With B2GP-PLYP-D3(BJ)//ωB97X-D3(BJ), we obtain for gaseous Ge(CH2tBu)Cl3 (name: trichloro(neopentyl)germane) (remark: not checked against measurements; the ion is at best metastable) an ionization energy (adiabatic) of 9.81 eV.
Calculations on gaseous Os (name: osmium atom) with ωB97M-V//ωB97X-D3(BJ) (remark: not checked against measurements) yield an ionization energy (adiabatic) of 8.54 eV.
Calculations on gaseous CH2ClCH2Cl (name: 1,2-dichloroethane) with r²SCAN-D4//ωB97X-D3(BJ) yield an ionization energy (adiabatic) of 10.28 eV.
Calculations on gaseous IrO2I2 (name: diiododioxoiridium) with ωB97M-V//ωB97X-D3(BJ) (remark: not checked against measurements) yield a first adiabatic ionization energy (cation relaxes to a rearranged structure) of 8.71 eV and an electron affinity (adiabatic) of 4.06 eV.
With PBE0-D3(BJ)//ωB97X-D3(BJ), we obtain for gaseous AsEt2 (name: diethylarsenic) an ionization energy (adiabatic) of 7.37 eV.
With r²SCAN-D4//ωB97X-D3(BJ), we obtain for gaseous Si(O)HMe (name: hydrido(methyl)oxosilicon) (remark: not checked against measurements; the ion is at best metastable) an ionization energy (adiabatic) of 9.79 eV.
With r²SCAN-D4//ωB97X-D3(BJ), we obtain for gaseous CCl (name: chloromethylidyne radical) an ionization energy (adiabatic) of 9.10 eV.
With CCSD(T)//ωB97X-D3(BJ), we obtain for gaseous AsF2Br (name: bromodifluoroarsine) (remark: not checked against measurements) an ionization energy (adiabatic) of 11.04 eV, an electron affinity (adiabatic) of 1.36 eV and a vertical electron detachment energy of the anion of 3.59 eV.